[r2SCAN shifted to the HSE06 gap] cubic silver(I) hexafluoroarsenate (Fm-3m, #225): threshold energy for direct absorption of 10 per micrometer = 5.73 eV, direct absorption coefficient at 589 nm = 0.00 per μm, η_max of an ideal 0.5 μm thick solar cell (direct transitions only) = 0.0 %
[r²SCAN] monoclinic FeNiAs4 (P2/m, #10): dNN(Fe–As) = 2.33 Å, dNN(Ni–As) = 2.38 Å
[r2SCAN+U] K3NaNi2Cl9 (P-3m1): net magnetic moment μ = 0.20 Bohr magnetons per atom
[r²SCAN] cubic U4PdGa12 (Im-3m, #229): K0 = 96 GPa